DFT results

formula  space group  case  functional  remark  result
bare α-quartz SiO2(0001), closed by siloxane bridges  -  etch step (*O)4Si + HF(g) + NH3(g) → (*O)3SiF + *OH + NH3(g) (HF breaking the Si-O back bond, with NH3 as the proton's relay), 1.44 nm² cell  HSE06-D3(BJ)//r2SCAN+rVV10 with a CCSD(T) cluster correction  r2SCAN+rVV10 missed its lab check on barriers; the products lie above the transition state; the saddle covers only part of the step  activation barrier relative to the adsorbed reactants 0.27 eV; transition-state energy relative to the separated reactants -0.56 eV
ZnInGaO4  R3m  Se on O's site, ordered model, (1 Ga + 3 Zn)-coordinated O site, neutral, averaged over directions  PBEsol (partly with r2SCAN force constants) + T-matrix and Boltzmann transport  the same calculation in r2SCAN missed its lab check; the real, disordered material conducts heat much less well  defect concentration giving ΔκL/κL,0 = −10% at room temperature 2.6e+19 per cm³; defect concentration giving ΔκL/κL,0 = −50% at room temperature 8.2e+20 per cm³
pristine Ru(0001)  -  tetrakis(dimethylamido)hafnium adsorbed on a full inhibitor layer of trimethylamine (bound by NMe3 → C3H8N* + ½ H2; 3.2 per nm²), less one molecule per cell,, slab cell with a surface area of 1.57 nm²  transition-state theory on r2SCAN+rVV10  not checked against measurements; with estimated vibrations  Arrhenius desorption activation energy of the intact molecule at 250 °C 0.97 eV; log10 of the attempt frequency for molecular desorption in s⁻¹ at 250 °C 19.1; decadic logarithm of the molecular desorption rate constant in s⁻¹ at 150 °C 7.5; decadic logarithm of the molecular desorption rate constant in s⁻¹ at 250 °C 9.7; decadic logarithm of the molecular desorption rate constant in s⁻¹ at 350 °C 11.2
free-standing (011) slab of polar orthorhombic (Pca21) HfO₂ with 8 cation layers  -  polar axis ∥ c, double-sided H₂O adsorption at 5 per 37 Å² per face  r2SCAN+rVV10  not checked against measurements  cation interlayer relaxation Δd_7,8 vs. bulk (counted from the P+ surface) 0.7 %